With r2SCAN+U shifted to the HSE06 gap, we obtain for MgCo₂Mn₂O₈ in Imm2, No. 44 a refractive index at long wavelengths of 2.31, an electronic permittivity of 5.34, a refractive index at 589 nm of 2.43, a birefringence at long wavelengths of 0.051, a birefringence at 589 nm of 0.064 and a Abbe number of 14.